First-principles data

[PBEsol on r2SCAN geometries] hydroxylated monoclinic HfO2(001), with 7.6 bridging OH per nm², then modified (added HF: 5.7 per nm²), recoil ejection of HfF from the surface, kick along the outward normal to the group HfF as a whole, which has 5 Hf-O and 1 Hf-F bonds to the surface and whose Hf lies 1.93 Å below the highest atom, 1.06 nm² cell at 0 K (remark: not checked against measurements): frozen-atom removal energy (to take neutral HfF far away with every atom frozen) = 20.60 eV
[r²SCAN] amorphous indium-zinc oxide (1:5 In:Zn), O atom (bonded to 4 Zn; 2.82 Å from the defect) at an O vacancy holding one H (charge -1; as H on metal; the missing O was bonded to 1 In and 3 Zn; nearest metals Zn at 1.6 Å, Zn at 1.9 Å, In at 2.1 Å, Zn at 2.5 Å and Zn at 3.1 Å) (remark: not checked against measurements; a learned potential made the glass; it may ionize in a larger cell; metals trap two of the electrons, and in HSE06 such forms are almost never as stable as charge +1; without the cell's charged background, about 0.2 eV higher per unit of positive charge; with the core hole its sign may differ): initial-state O 1s binding-energy shift (relative to its element's mean in the defect-free film) = 0.18 eV, initial-state O 1s binding-energy shift (relative to the same atom without the defect) = -0.20 eV
[r2SCAN+rVV10] a 4-atom In cluster on monolayer MoTe2, unreacted with the surface (remark: this method missed its lab check): energy of the heaped or upright form less the flat-lying form = 0.67 eV
[PBE0-D3(BJ) on r2SCAN+rVV10 geometries] methyl-terminated OSG (SiCOH) with Me/Si ≈ 0.33 (Si₃₀C₁₀O₅₅H₃₀ cell), reaction Si-CH3 + H2S → Si-SH + CH4 of one molecule with one Si-CH3 bond, attack on Si bonded to 3 O and 1 C, cleaving one 1.84 Å bond to C that carries 3 H and 1 Si, at 111°, 111° and 111° to that bond, site chosen for low TS energy (remark: the glass is a bond-switching model): computed gap of the cell at Γ (before the molecule comes) = 7.95 eV, computed gap of the cell at Γ (with the molecule beside it, before it reacts) = 6.59 eV, computed gap of the cell at Γ (at the transition state) = 5.70 eV, computed gap of the cell at Γ (in the product) = 6.64 eV
[TASK on r2SCAN geometries] InSb (F-43m) with Se on 3.12% of the Sb sites (4.5×10²⁰ cm⁻³), periodic array of neutral dopants, at the undoped r2SCAN+rVV10 lattice, no spin-orbit coupling (remark: the same calculation in HSE06 missed its lab check): rise of the absorption edge (undoped host with as many electrons in rigid bands) = 1.089 eV, optical effective mass (undoped host with as many electrons in rigid bands) = 0.192 m_e, unscreened plasma energy (undoped host with as many electrons in rigid bands) = 1.80 eV
[G0W0@ωB97X-D3(BJ)//ωB97X-D3(BJ)] gaseous BBr2, name: boron dibromide (remark: not checked against measurements): binding energy of occupied level 1 (counted from the highest, with levels of like energy grouped) = 8.7 eV, binding energy of occupied level 2 (counted from the highest, with levels of like energy grouped) = 11.2 eV, binding energy of occupied level 3 (counted from the highest, with levels of like energy grouped) = 11.4 eV, binding energy of occupied level 4 (counted from the highest, with levels of like energy grouped) = 12.3 eV, binding energy of occupied level 5 (counted from the highest, with levels of like energy grouped) = 12.6 eV, binding energy of occupied level 6 (counted from the highest, with levels of like energy grouped) = 12.9 eV
[r²SCAN] antiferrodistortive strontium titanate, (Mg_Ti + F_O) complex, charge -1, on the O site with 2 Ti at 1.96 Å and 4 Sr at 2.76 Å, atom: Mg with 5 O at 1.99 to 2.02 Å and 1 F at 2.00 Å, part of the defect: Bader charge of Mg (ground state) = 1.67 e
[HSE06] ordered Hf₀.₅Zr₀.₅O₂ (P-1, triclinic), Fe_Hf center, atomically ordered alloy: distance from the Fe atom to its nearest neighbour, O (charge +3) = 1.77 Å, displacement of the Fe atom from the lattice site (charge +3) = 0.50 Å, distance from the Fe atom to its nearest neighbour, O (charge +2) = 1.76 Å, displacement of the Fe atom from the lattice site (charge +2) = 0.46 Å, distance from the Fe atom to its nearest neighbour, O (charge -1) = 1.95 Å, displacement of the Fe atom from the lattice site (charge -1) = 0.13 Å